First-principles data

Ge2SbGaTe5 (space group P3m1, No. 156), +1.5% equibiaxial strain in (0001)
functional: LDA
remark: doubtful
electronic density of states near the Fermi level (within about 0.2 eV): 0.248 states/eV per atom

RhO2 (space group I41/amd)
functional: PBE
electronic density of states near the Fermi level (within about 0.2 eV): 0.746 states/eV per atom

Pd2GeSi (space group Pmc2_1, No. 26), +0.75% [001]/[010] shear strain
functional: PBE
electronic density of states near the Fermi level (within about 0.2 eV): 0.254 states/eV per atom
elastic strain energy: 0.237 meV/atom
τ: 0.623 GPa

Zr3CN (space group R3c, No. 161), +1% equibiaxial strain in (0001)
functional: PBEsol
electronic density of states near the Fermi level (within about 0.2 eV): 0.751 states/eV per atom
elastic strain energy: 3.416 meV/atom
average of the two in-plane principal stresses (tension taken as positive): 3.862 GPa